First-principles data

formula & system & method & remark & E$_{vac}$(P+ face) − E$_{vac}$(P− face) [eV] \\
\hline
substrate-free ZrO$_{2}$ film with a thickness of 12 cation layers, cut parallel to the (101) plane of the polar Pca21 crystal & polarized along c, with OH⁻ and H⁺ bound to the positive and negative surfaces respectively, each at a coverage of 1 per 37 Å² & r2SCAN on r2SCAN+rVV10 geometries & not checked against measurements; sensitive to the arrangement of H & 0.22 \\
a free-standing (001) film of 6 cation layers cut from polar orthorhombic (Pca21) HfO2 & polar axis c, with 1 × (F⁻ added on the positive face and H⁺ added on the negative face) per 26 Å² cell & r2SCAN on r2SCAN+rVV10 geometries & not checked against measurements; sensitive to the arrangement of H & -0.10 \\
substrate-free Hf$_{0.5}$Zr$_{0.5}$O$_{2}$ film with a thickness of 8 cation layers, cut parallel to the (111) plane of the polar Pca21 crystal & polarization along the c axis, alternating Hf/Zr layers, per 45 Å² surface cell: 4 adsorbed H$_{2}$O per side, 1 H⁺ moved from the positive to the negative side & LDA on r2SCAN+rVV10 geometries & not checked against measurements; some molecules are loosely bound and turn easily; sensitive to the arrangement of H & 1.18 \\